Computed values

Compound & System & Theory & Remark & Result \\
\hline
an isolated pair of neutral Xe and Ta atoms & lowest electronic state found, head-on collision, by centre-of-mass energy & scalar-relativistic LDA & not checked against measurements & distance of closest approach r0 at E = 300 eV 1.007 Å; distance of closest approach r0 at E = 1000 eV 0.750 Å; distance of closest approach r0 at E = 3000 eV 0.553 Å \\
two-atom system of uncharged Kr and I in free space & energies in the center-of-mass system, collision at zero impact parameter, lowest state found & scalar-relativistic PBE0 & not checked against measurements & distance of closest approach r0 at E = 1000 eV 0.693 Å; distance of closest approach r0 at E = 3000 eV 0.4853 Å \\